Simulation summary

wurtzite Al0.67Sc0.33N with Ca on 4.17% of the cation sites and Si on 4.17% of the cation sites, stress-free, one quasi-random Al28Sc16Si2Ca2N48 cell, single domain | r²SCAN+rVV10 (remark: not checked against measurements) | piezoelectric stress coefficient e33: 2.37 C/m² | piezoelectric stress coefficient e31: -0.66 C/m² | piezoelectric stress coefficient e15: -0.29 C/m² | effective thin-film piezoelectric coefficient e31,f: -2.17 C/m²
CH3C(O)N* on Ni(111) | r²SCAN+rVV10//rev-vdW-DF2 (remark: the same calculation in rev-vdW-DF2 missed its lab check) | E_f (vs. CH4(g), NH3(g), H2O(g), H2(g)): 2.03 eV
CH2 adsorbate on a Sc/Si-terminated ScSi(010) slab (bulk axes c < a < b) | rev-vdW-DF2 (remark: the program warned about an electronic state) | net Bader charge of the adsorbate: -1.30 e | adsorbate-induced work function change, one adsorbate per 1.16 nm²: 0.12 eV | highest unscaled harmonic adsorbate frequency ω_max: 3000 cm^-1
Si0.5Ge0.5(100)-(2×1), with one H on each dimer atom, band of the antisymmetric C-H stretch of CH3 bonded to N (the higher in wavenumber of 2 such; 3 modes per cell) at the reacting site after the step Si-H* + Hf(NMe2)4 → Si-Hf(NMe2)3* + HNMe2, 1.2 nm² cell | DFT (PBEsol) (remark: not checked against measurements; one random arrangement of the alloy; the product may have lower forms) | out-of-plane IR intensity per cell: 3.2 km/mol
pristine Mo(110) compared with an amorphous Si3N4 surface carrying 4.3 NH2 and 4.3 NH groups per nm², initial uptake of bis(ethylbenzene)molybdenum after the inhibitor acetic acid (100 Pa; a full layer wherever it stays), precursor pressure of 10 Pa | transition-state theory on optB88-vdW//r²SCAN+rVV10 (no better than guessing on published processes) (remark: r2SCAN+rVV10 missed its lab check on sticking probabilities; first steps on ideal surfaces, not a film's selectivity; one patch of a glass that a learned potential made; the limits are for a further step that takes 1 s or no time; the slab has a lower form; this approach missed its lab check on selectivity; uptake on Si3N4 is rough) | lower bound on the orders of magnitude by which uptake is faster on Mo(110) than on Si3N4 at 150 °C: 2.5 | upper estimate of log10 of the uptake rate on Mo(110) relative to Si3N4 at 150 °C: 21.9
copper cobalt sulfide (space group Fd-3m), cell and coordinates from the r²SCAN meta-GGA | PBEsol + Boltzmann transport with a constant mean free path (remark: the same calculation in r2SCAN missed its lab check) | ordinary low-field Hall coefficient RH at 295 K (negative for electrons): 1.93 ×10⁻¹⁰ m³/C
non-crystalline In-Ga oxide of metal composition In:Ga = 3:1, Ga atom (bonded to 4 O at 1.78 to 1.91 Å), quenched sample no. 2, free of defects | r²SCAN with semicore states (remark: such values missed their lab check; a learned potential made the glass) | nuclear quadrupole coupling constant C_Q of ⁷¹Ga: -20.5 MHz
wurtzite GaN with Gd on 16.7% of the cation sites, stress-free, one quasi-random Ga40Gd8N48 cell, single domain | DFT-LDA (remark: not checked against measurements) | piezoelectric stress coefficient e33: 1.27 C/m² | piezoelectric stress coefficient e31: -0.59 C/m² | piezoelectric stress coefficient e15: -0.36 C/m² | effective thin-film piezoelectric coefficient e31,f: -1.10 C/m²
hexagonal lanthanum oxide, O-H pair (O_i–H_i), ground-state configuration in each charge state | HSE06 hybrid DFT (remark: the same atoms are lower as another defect; the pair may not be bound; not checked against measurements) | E(2+/+) - E_VBM: 0.44 eV | shift per unit pressure of the (+2/+1) defect level measured from the valence band edge, ET − EV: -17 meV/GPa | rate of change with pressure of EC − ET for the (+2/+1) level: 22 meV/GPa
bare RuAl(110), surface Ru atom (bonded to H, 6 Al and 4 Ru; level with the adsorbate-free surface's top heavy atom; one of 2 alike) beside intact adsorbed HNEt2, coverage 1.00 per nm² | PBEsol ΔSCF on r²SCAN+rVV10 geometries (remark: its lab check passed, but had no case like this) | XPS chemical shift of Ru 3d5/2 from the substrate component: -0.10 eV
normal O site near the interface of an amorphous Al2O3 film on amorphous InGaZnO4, 2.5 Å into the amorphous InGaZnO4 from interface 2, total charge +1, reaction: O-H → H on another O, sought towards the channel's middle | HSE06 hybrid DFT (remark: one path at one site in one model; not checked against measurements) | forward energy barrier: 0.13 eV | reverse barrier: 0.59 eV | ΔE = E_final − E_initial: -0.46 eV
the gas-phase abstraction SiH3I + H → SiH3 + HI | ωB97M-V//ωB97X-D3(BJ) | Eckart κ(T) for the highest transition state at T = 100 °C: 1 | Eckart κ(T) for the highest transition state at T = 200 °C: 1 | Eckart κ(T) for the highest transition state at T = 300 °C: 1 | Eckart κ(T) for the highest transition state at T = 400 °C: 1
substrate-free HfO2 film 5 cation layers thick, cut parallel to the (101) plane of the tetragonal P42/nmc crystal, planes indexed using lattice constants 3.6, 3.6, 5.2 Å, after adsorption of 3 NH3 on each face of the 45 Å² cell | r²SCAN+rVV10 (remark: not checked against measurements; it may have no barrier to the lower form; only metastable) | in-plane surface stress τ in the direction of the 7.13 Å cell vector (positive in tension): 0.09 N/m | surface stress in the in-plane direction orthogonal to the 7.13 Å edge of the surface cell (positive values tensile): -1.78 N/m | magnitude of the surface shear stress along the 7.13 Å cell edge: 1.19 N/m
niobium (space group Im-3m), suspended (111)-oriented film, 1.15 nm in thickness,, 12 ML thick | r2SCAN meta-GGA (remark: not checked against measurements; magnetic here, unlike the bulk, perhaps spuriously) | per-atom excess energy E_exc vs. bulk (0 K): 0.488 eV/atom | excess energy per unit nominal surface area at 0 K: 2.46 J m⁻²
bare Cu(111) surface relative to amorphous HfO2 with 6.7 OH nm⁻², initial uptake of MoO2Cl2 after the inhibitor acetylacetone (enol) (100 Pa; a layer with a one-molecule gap in each cell wherever it stays), precursor pressure of 10 Pa | transition-state theory on r²SCAN+rVV10 (no better than guessing on published processes) (remark: this method missed its lab check on sticking probabilities; first steps on ideal surfaces, not a film's selectivity; one patch of a glass that a learned potential made; this approach missed its lab check on selectivity; uptake on Cu(111) may be too high; uptake on HfO2 is rough) | log10 of the ratio of the uptake rate on Cu(111) to that on HfO2 at 250 °C: 0.0 | log10 of the ratio of the uptake rate on Cu(111) to that on HfO2 at 400 °C: -0.2
isolated system of one neutral calcium atom and one neutral gold atom, lowest state found, referenced to the free atoms | scalar-relativistic Hartree-Fock (remark: not checked against measurements) | V(r = 1.3 Å): 45.82 eV | V(r = 1.4 Å): 30.89 eV | V(r = 1.5 Å): 20.88 eV | V(r = 1.6 Å): 14.14 eV | V(r = 1.8 Å): 6.336 eV | V(r = 2 Å): 2.429 eV